{"compound": "corundum-type vanadium trioxide(11-20)", "system": "4.8 Å film", "method": "DFT-PBEsol", "remark": "doubtful", "surface energy σ [J/m²]": 1.51}
{"compound": "Th2Al2C3", "space_group": "Pnnm", "method": "optPBE-vdW", "DOS near EF (about ±0.4 eV) [states/eV per atom]": 0.169}
{"compound": "SnGe3", "space_group": "I-42d", "system": "(110) surface, 10.4 Å film, hydrogen-capped", "method": "DFT (LDA)", "calculated minimum direct energy gap [eV]": 0.697}
{"compound": "PtNi2Al3(10-10)", "space_group": "P-3m1", "system": "3.6 Å film", "method": "HISS", "remark": "doubtful", "vacuum work function [eV]": 4.29}
{"compound": "Ag2TeSeS", "space_group": "Cm", "method": "PET-OMat-S (machine-learned potential)", "E_form [eV per atom]": -0.01}
{"compound": "V11Fe(001)", "space_group": "Immm", "system": "6.2 Å film", "method": "r²SCAN+rVV10", "vacuum work function [eV]": 4.98}
{"compound": "SrSbS2I(110)", "space_group": "P21/m", "system": "4.2 Å film", "method": "SOGGA", "ionization potential (IP) [eV]": 5.84}
{"compound": "Ca3SiO", "space_group": "Imma", "method": "mTASK", "hole effective mass (harmonic mean over directions) [mₑ]": 0.193}
{"compound": "VSnSe4", "space_group": "P-1", "method": "r²SCAN+D3(BJ)-ATM", "DOS near EF (about ±0.4 eV) [states/eV per atom]": 0.543, "spin polarisation in the vicinity of the Fermi level [%]": 55.02, "highest spin moment of any atom [μ_B]": 1.506}
{"compound": "tetradymite-type Sb2SeTe2", "system": "Au_Sb center, 1 in 14", "method": "hybrid DFT (HSE06)", "remark": "doubtful: it includes the strain energy of another functional's geometry", "ΔE_sub [eV]": 0.96}
{"compound": "Nb5Pd4As4(110)", "space_group": "I4/m", "system": "22.2 Å film", "method": "DFT-PBEsol", "surface energy σ [J/m²]": 1.60}
{"compound": "Zr8NO2", "system": "(10-10) slab, about 12 Å thick (on the ordered crystal's own axes), with C for the outermost O", "method": "DFT (r2SCAN)", "vacuum work function [eV]": 3.50}
{"compound": "TiMoGe4", "space_group": "C2/m", "system": "neutral Va_Mo center, 36-atom cell", "method": "optB86b-vdW", "DOS near EF (about ±0.4 eV) [states/eV per atom]": 0.503}
{"compound": "SnB2O3F2", "space_group": "P31m", "system": "2D form, 1 layer", "method": "r²SCAN+rVV10", "E_form [eV per atom]": -2.42}
{"compound": "ZnSiPAs", "space_group": "I212121", "system": "Bi substituting for P, 1 in 8", "method": "DFT-PBEsol", "calculated width of the largest electronic gap close to EF [eV]": 0.885, "calculated occupied-unoccupied gap [eV]": 0.885}
{"compound": "SrLa7(010)", "space_group": "Immm", "system": "11.4 Å film", "method": "hybrid DFT (HSE06)", "remark": "doubtful: it includes the strain energy of another functional's geometry", "surface energy σ [J/m²]": 0.73}
{"compound": "CuFeCo4Se8", "space_group": "I-4m2", "method": "hybrid DFT (HSE06)", "remark": "not the ground state", "DOS near EF (about ±0.4 eV) [states/eV per atom]": 0.203, "spin polarisation in the vicinity of the Fermi level [%]": 25.54, "highest spin moment of any atom [μ_B]": 3.337}
{"compound": "ThNiPb(110)", "space_group": "F-43m", "system": "7.0 Å film", "method": "DFT (r2SCAN)", "vacuum work function [eV]": 3.55}
{"compound": "Rb2NaCrCl6", "space_group": "Fm-3m", "method": "DFT-PBEsol", "highest spin moment of any atom [μ_B]": 2.808}
{"compound": "Sc4SiGe3O14", "space_group": "R-3m", "method": "r²SCAN0", "median of the optical transition energies [eV]": 11.85}
{"compound": "LaTl5Te4(110)", "space_group": "C2/m", "system": "8.9 Å film", "method": "TASK", "calculated band gap Eg [eV]": 2.25}
{"compound": "NaScBi2O6", "space_group": "R3", "system": "Te_Bi center (site 1 of 2), 25% Te", "method": "WC", "remark": "doubtful", "net spin magnetic moment per cell [μ_B]": 0.972, "highest spin moment of any atom [μ_B]": 0.159}
{"compound": "TiNi2Te3", "space_group": "P21/m", "method": "MVS", "DOS near EF (about ±0.4 eV) [states/eV per atom]": 0.797}
{"compound": "InGaZnO4 (indium gallium zinc oxide)", "space_group": "R3m", "system": "Au_Zn center, 1 in 4", "method": "DFT-PBEsol", "net spin magnetic moment per cell [μ_B]": 0.969, "highest spin moment of any atom [μ_B]": 0.420}
{"compound": "Co2Cu5(101)", "space_group": "I4/mmm", "system": "10.0 Å film", "method": "r²SCAN+rVV10", "remark": "doubtful: it includes the strain energy of another functional's geometry", "surface energy σ [J/m²]": 2.35}
{"compound": "Pt2SSe3", "space_group": "Cm", "method": "rVV10", "volume [Å^3/atom]": 21.2}
{"compound": "CN", "space_group": "Pnnm", "method": "DFT-PBEsol", "volume [Å^3/atom]": 6.1}
{"compound": "Mg6IrZn", "space_group": "I4/mmm", "system": "Sn_Zn center, 1 in 9", "method": "SevenNet-l3i5 (machine-learned potential)", "remark": "doubtful: it relaxed to a cell whose proportions differ from the given one's by over 8%", "ΔE_sub [eV]": 0.12}
{"compound": "Pd2NiSe4", "space_group": "Imma", "system": "neutral Ni_Se center (next to 2 Ni and 2 Pd), 28-atom cell, from the pure elements", "method": "DFT-PBEsol", "E_form [eV]": 2.34}
{"compound": "Rh4NiIn5", "space_group": "P4/mmm", "method": "DFT-PBEsol", "volume [Å^3/atom]": 16.0}
{"compound": "Rb2HgSnTe4", "space_group": "I-42m", "system": "Sr_Rb center, 1 in 8", "method": "BLYP", "remark": "doubtful: it includes the strain energy of another functional's geometry", "ΔE_sub [eV]": -0.69}
{"compound": "PtPd5As", "space_group": "P4/mmm", "system": "Si_As center, 1 in 4", "method": "r²SCAN+SOC", "remark": "doubtful: it includes the strain energy of another functional's geometry", "ΔE_sub [eV]": -0.93}